DFT results

- MgTi2VO6 (R3): PBE largest atomic moment 1.67 μB, magnetisation 0.00 T, lead of parallel spins over the best other order -23.8 meV per magnetic atom
- TiNb2Ru3As3 (Amm2): PBEsol formation energy -0.57 eV per atom
- Cs4NiO5 (P-1): r²SCAN+U volume 24.9 Å³ per atom
- Cu2CrCl5 (Cm): PBE volume 21.7 Å³ per atom
- WFe2 (Fd-3m): PBE magnetic moment 0.81 μB per atom
- lead pyroarsenate (C2/m): HSE06 computed band gap 3.66 eV
- CsMnF5 (Pnma): r²SCAN+U computed band gap 3.34 eV
- ThUHg6 (P4/mmm): PBE density 13.46 g/cm³, energy above competing phases 132 meV/atom, cohesive energy 1.70 eV/atom, states at Fermi level 1.17 per eV per atom
- rubidium hexafluorobismuthate (P312): HSE06 magnetic moment 0.00 μB per atom
- ScMnGa (P4/nmm): r2SCAN largest atomic moment 3.66 μB, magnetisation 0.00 T, size of the spin polarisation at Fermi level 0.0 %, lead of parallel spins over the best other order -123 meV per magnetic atom
- SeOBr2 (I-4): r²SCAN+D4 density 3.59 g/cm³, energy above competing phases 36 meV/atom; vs experiment: SeOBr2 (phase not stated): density 3.38 g/cm³ (298 K)
- OsIrB2 (P-6m2): r2SCAN formation energy -0.22 eV per atom